DFT results

RaLa2ZnS5 (space group I4/mcm, #140) by r2SCAN+rVV10 => energy above hull (E_hull) 0.0 meV/atom, energy of cohesion 5.21 eV atom⁻¹, ρ 5.51 g/cm3, formation energy with SOC -2.191 eV atom⁻¹